We ran GGA-PBE on a sheet of Sn2Si4As3P3 and found that its electron affinity is 3.9 eV.